Simulation summary

crystal, symmetry, case, theory, result
Fe2GaO4, "Imma, no. 74", -0.5% biaxial strain in the (100) plane, GGA-PBEsol, a 5.756 angstrom; unit cell dimension b 5.937 angstrom; lattice parameter c 8.382 angstrom; density ρ 5.691 g/cm³; mean distance to the closest neighbouring atom 1.933 angstrom; minimum distance from O to its nearest neighbors 1.876 angstrom
Hf2ZrTiO8, "C222, no. 21", +1.5% biaxial strain in the (001) plane, GGA-PBEsol, a 5.635 angstrom; unit cell dimension b 10.47 angstrom; lattice parameter c 5.459 angstrom; density ρ 6.434 g/cm³; mean distance to the closest neighbouring atom 2.003 angstrom; minimum distance from Ti to its nearest neighbors 1.954 angstrom